r2SCAN+D4 gives the (0 1 0) facet of YGeBr₂Cl₃ in #11 a surface energy of 0.18 J/m2.

r²SCAN gives ThUNi2Sn2 in P-4m2 a net magnetic moment μ of 0.00 μB/atom.